First-principles data

Task: estimate the HSEsol result for In$_{4}$AlP$_{4}$Sb (Imm2) (under 4 GPa).
Answer: calculated minimum direct band gap 1.197 eV and median ħω of optical transitions 4.758 eV